Calculated properties

Ca$_{2}$Ir$_{2}$O$_{7}$ (space group #227); r2SCAN; mean combined spin moment of each Ir atom and the polarization it induces 0.43 μB
Cu$_{2}$MnZr$_{8}$(PO$_{4}$)$_{12}$ (space group #2); r²SCAN+U; Mn magnetic moment 4.43 μB